Within rSCAN, alpha-quartz silicon(IV) oxide (P3<sub>2</sub>21, no. 154) is found to have an energy relative to the P1 phase of -50.64 meV atom⁻¹.